Simulation summary

Task: estimate the r²SCAN result for β-zirconium monosilicide (space group No. 63) (remark: not checked against measurements).
Answer: Zr-s fraction of the projected DOS at the Fermi energy 1 %, PDOS_Zr-p(E_F)/ΣPDOS(E_F) 2 %, Zr d-orbital share of the PDOS at E_F 81 %, Si-s fraction of the projected DOS at the Fermi energy 1 %, PDOS_Si-p(E_F)/ΣPDOS(E_F) 12 % and Si d-orbital share of the PDOS at E_F 3 %

Q: What does r²SCAN+rVV10 on rescaled r²SCAN geometries give for Bᵢ in platinum (space group No. 225) (B at the most stable site, with 6 Pt neighbors, α-rhombohedral boron reference) (remark: the same calculation in r2SCAN missed its lab check on heats of solution; run without spin, though r2SCAN would give the crystal moments)?
A: The E_sol (no ZPE) is -0.28 eV.

Q: What does HSE06 on r²SCAN geometries give for a periodically ordered alloy containing 1 B_Al per 4 Al lattice sites in aluminium nitride (space group No. 186) (wurtzite, charge-neutral Al₃BN₄ supercell, space group P3m1, B occupying entire (0001) planes, uniaxial tension along [0001], other stress components relaxed) (remark: not checked against measurements; earlier instabilities weren't tested)?
A: The tensile σ_ideal (estimated at r2SCAN ε_peak) is 52.1 GPa.

Q: What does PBE0-D3(BJ)/SMD//B3LYP-D4 give for the aqueous cleavage of the Si-C bond of Si(OH)3-C≡CH (a cluster model of a low-k film, as made or after a plasma) by HF (associative pathway, 3 additional explicit waters, etchant concentration 1 mol/L) (remark: this method missed its lab check)?
A: The Gibbs free energy barrier at 25 °C (largest rise from the reactants or any preceding minimum) is 82.6 kJ/mol and the log10 of the reaction rate per bond in 1/s from the Eyring equation at 25 °C with 1 M etchant is -1.7.

Q: What does HSE06 give for O vacancy decorated with 2 H atoms near the amorphous Al₂O₃/amorphous InGaZnO₄ interface (1.6 Å from interface 2 on the amorphous InGaZnO₄ side) (remark: one site in one model; one charge is only metastable; the glass itself may hold the carrier; the passivant doesn't stay bonded at the defect; this method missed its lab check)?
A: The (+2/0) charge transition level above the VBM of amorphous InGaZnO₄ is 3.33 eV.

Q: What does ωB97M(2)//PBE0-D3(BJ) give for the gas-phase reaction Si(nPr)4 → Si(nPr)3 + nPr?
A: The DH_298 (bond dissociation enthalpy) is 377.4 kJ/mol.

Task: estimate the r²SCAN on r²SCAN+rVV10 geometries result for a Si atom (bonded to 4 C) of intact adsorbed SiMe4 on bare Rh(111) (coverage 1.01 per nm²) (remark: the hole is probably overscreened in this small cell).
Answer: q_Bader(Si) with the core hole (hole charge included) 1.83 e and extra electrons in the adsorbate's Bader volumes with the core hole relative to the ground state (overestimate of charge transfer) 0.31

Task: estimate the r²SCAN+rVV10 result for the reaction Ti-O + NH3 → Ti-NH2 + H-O of one molecule with one Ti-O bond in amorphous TiO2 (at one 1.92 Å bond picked as typical, with the attacked Ti bonded to 6 O, and the leaving O to 3 Ti at angles of 97° and 155° to the bond, with the molecule beside it, before it reacts) (remark: a learned potential made the glass; other bonds change too).
Answer: distance between the attacked Ti and the leaving O 2.00 Å, Ti(attacked)–N(molecule) distance 2.04 Å, distance between the attacking molecule's nitrogen and the transferring hydrogen 1.02 Å and interatomic distance between the departing O and the migrating H 2.48 Å

Q: What does r²SCAN+rVV10 give for orthorhombic Pca2₁ ZrO₂ ((101) film, equibiaxial strain -3% (tensile positive))?
A: The effective coordination number of Zr is 6.7, the average bond distance of Zr to its bonded neighbors is 2.125 Å, the effective coordination number of O is 3.4 and the average bond distance of O to its bonded neighbors is 2.123 Å.

Task: estimate the transition-state theory on optB88-vdW//r²SCAN+rVV10 result for the reaction O-[C3H9Si]* + HfI4 → O-HfI3* + [C3H9Si]I at a full inhibitor layer of (dimethylamino)trimethylsilane (bound by SiMe3(NMe2) + H* → SiC3H9* + C2H7N; 2.5 per nm²), less one molecule per cell, on amorphous HfO₂ surface with an OH density of 6.7 nm⁻² (10 Pa gas pressure, 1.19 nm² cell) (remark: not checked against measurements; one patch of a glass that a learned potential made; with estimated vibrations).
Answer: lg(r_net / s⁻¹) per site, competing pathways excluded, T = 150 °C -3.7, lg(r_net / s⁻¹) per site, competing pathways excluded, T = 250 °C -3.4 and lg(r_net / s⁻¹) per site, competing pathways excluded, T = 350 °C -3.2

Task: estimate the ωB97M-V//ωB97X-D3(BJ) result for the reaction MoHF₅(g) + e⁻ → MoF₅⁺(g) + H⁻(g) + e⁻ (remark: not checked against measurements).
Answer: 0 K thermochemical limit for the reaction 10.52 eV

Task: estimate the B2GP-PLYP-D3(BJ)//ωB97X-D3(BJ) result for gaseous TaCl3I (name: trichloroiodotantalum) (remark: not checked against measurements).
Answer: vertical IP 7.09 eV, AIE 6.83 eV and adiabatic electron affinity (AEA) 1.90 eV